The (001) surface of La2SnSb2Te3 (P4/nmm) was studied in r²SCAN+rVV10, where its surface energy γ equals 0.35 J m⁻².
Within r²SCAN+rVV10, a Ba5Bi3(10-12) slab (P63/mcm) is found to have a surface energy γ of 0.56 J m⁻².
The (10-14) surface of Sc5ZrN4 (P-3m1) was studied in r²SCAN+rVV10, where its surface energy γ equals 1.53 J m⁻².
Within r2SCAN, a LiV4O10(001) slab (C2/m) is found to have a surface energy γ of 0.21 J m⁻².
a TiNb2O7(001) slab (P-1) was studied in r2SCAN, where its surface energy γ equals 0.66 J m⁻².
a CuAl2PN4(110) slab (I-4) was studied in r2SCAN, where its surface energy γ equals 2.76 J m⁻².
an AcTcGe3(110) slab (Pm-3n) was studied in r2SCAN, where its surface energy γ equals 1.06 J m⁻².
a Mg2SiO4(110) slab (Fd-3m) was studied in r2SCAN, where its surface energy γ equals 1.97 J m⁻².
a ZrNiSn(101) slab (Pnma) was studied in r2SCAN, where its surface energy γ equals 1.33 J m⁻².
a BaLu2O4(110) slab (Cmcm) was studied in r2SCAN, where its surface energy γ equals 1.03 J m⁻².
Within r2SCAN, an AgHfTi2S6(11-22) slab (P-31m) is found to have a surface energy γ of 0.49 J m⁻².
The (-111) surface of ZnBe8(SeO5)(SeO4)8 (P1) was studied in r2SCAN (remark: may be polar), where its surface energy γ equals 0.63 J m⁻².
The (001) surface of Ba10CuB5N12 (P42/m) was studied in r2SCAN, where its surface energy γ equals 0.61 J m⁻².
a BaPt4Cu(11-21) slab (P-6m2) was studied in r2SCAN, where its surface energy γ equals 1.44 J m⁻².
The (111) surface of Sc7RhO12 (C2/c) was studied in r2SCAN, where its surface energy γ equals 1.21 J m⁻².
Within r2SCAN, a Ba6Ca4V6O25(01-11) slab (P-3) is found to have a surface energy γ of 0.73 J m⁻².